HSE06 with spin-orbit coupling predicts that GeTe (space group Cmc21) has a minimum direct gap minus fundamental gap from HSE06 with spin-orbit coupling of 0.51 eV and a SOC-induced band gap narrowing (HSE06) of 0.13 eV.

HSE06 with spin-orbit coupling gives In3 Li3 Ni4 Sn1 Ti4 (space group R3m) a minimum direct gap minus fundamental gap from HSE06 with spin-orbit coupling of 0.09 eV and a SOC-induced band gap narrowing (HSE06) of 0.00 eV.